DFT results

formula; symmetry; functional; result
C2HAgN4O2; P21/c; r2SCAN+rVV10; "electrons per atom (filled shells, Ag 4d) 9.8; band centre from the valence band top (filled shells, Ag 4d) -1.69 eV; electrons per atom (filled shells, C 2p) 2.2; band centre from the valence band top (filled shells, C 2p) -5.61 eV; electrons per atom (filled shells, O 2p) 4.4; band centre from the valence band top (filled shells, O 2p) -4.23 eV"
Zn2MnTeO6; C2/c; r2SCAN+U; "electrons per atom (filled shells, Zn 3d) 9.9; band centre from the valence band top (filled shells, Zn 3d) -5.61 eV; electrons per atom (filled shells, Mn 3d) 5.2; band centre from the valence band top (filled shells, Mn 3d) -2.45 eV; electrons per atom (filled shells, Te 5s) 0.7; band centre from the valence band top (filled shells, Te 5s) -11.10 eV"